crystal  space group  method  CIELAB lightness L*  a* value  CIELAB yellow-blue coordinate b*  C* value in CIELAB color space
Zr-Ti-In compound ZrTi2In  P4/mmm  DFT-r2SCAN  79  -2  3  4
Zr-Ni compound Zr4Ni  P-1  DFT-r2SCAN  81  0.00  3  3
zirconium molybdenum germanide (ZrMoGe)  Pnma  DFT-r2SCAN  77  0.00  1  1
calcium iron germanide (CaFe6Ge6)  P6/mmm  DFT-r2SCAN  76  0.00  2  2
Ba2Pd6SiB  R-3m  DFT-r2SCAN  76  -1  6  6
Nb-Rh-Pd compound NbRhPd2  I4/mmm  DFT-r2SCAN  83  0.00  -2  2
Sc2GeTe  R3m  DFT-r2SCAN  71  -1  -3  3
Y4AuSe2S  P2/m  DFT-r2SCAN  67  0.00  7  7
Nb-Ru-Rh-Sn compound NbRuRhSn  I-4m2  DFT-r2SCAN  79  0.00  -3  3
yttrium platinum boride (Y2Pt5B)  Cm  DFT-r2SCAN  78  -1  4  4
Mg-Au-In compound MgAu8In2  C2/m  DFT-r2SCAN  89  0.00  5  5
Mg-Ir-In compound Mg3Ir2In3  P-62m  DFT-r2SCAN  85  4  5  6
La6RuGa2  P-62m  DFT-r2SCAN  81  0.00  -2  2
ScPt4Zn3  I4/mmm  DFT-r2SCAN  80  -1  2  3
Y-Co-Al compound Y4Co3Al16  P4/mmm  DFT-r2SCAN  78  -1  1  1
Pd-Ag-Zn compound Pd4Ag3Zn2  C2/m  DFT-r2SCAN  81  -1  7  7
Sc-Co-Pd-Sn compound ScCoPdSn  F-43m  DFT-r2SCAN  74  -5  5  7
BiCoRhO6  P312  r²SCAN+U  50  7  -4  8
Pt3AgAu2  P-3m1  DFT-r2SCAN  83  0.00  4  4
Mo-Ni-Pd compound MoNi4Pd3  I4/mmm  DFT-r2SCAN  87  -1  0.00  1
yttrium platinum gold selenide (Y4PtAuSe2)  P2/m  r²SCAN+rVV10  62  1  9  9
scandium cobalt nickel carbide (ScCo2NiC)  P4/mmm  DFT-r2SCAN  73  0.00  1  1
Nb5Mn3  P4/mmm  DFT-r2SCAN  84  0.00  0.00  0.00
Hf-Zn-Al compound HfZnAl4  Cmmm  DFT-r2SCAN  86  -1  -1  2